First-principles data

Within r2SCAN+rVV10, the band of the antisymmetric Si-O stretch of O bonded to two Si (mixed with the Si-O stretch of OH bonded to Si; bend of OH bonded to Si; the lower in wavenumber of 2 such; 2 modes per cell) at the reacting site after the step O-H* + O-Si(nPr)Cl2* → (O)2Si(nPr)Cl* + HCl (earlier: Si(nPr)Cl3 binds at O-H and loses Cl as HCl) on a-SiO2 (4.1 OH/nm²) (1.5 nm² per periodic cell) (remark: such values missed their lab check in r2SCAN+rVV10; one small patch, and a learned potential made the glass; the product may have lower forms) is found to have a harmonic frequency ω of the band's lowest-frequency mode of 944 1/cm, a maximum harmonic wavenumber among the band's modes of 963 1/cm, a harmonic vibrational frequency for an electric field normal to the surface of 961 1/cm and an IR frequency in the harmonic approximation, with the E-field along the surface of 950 1/cm.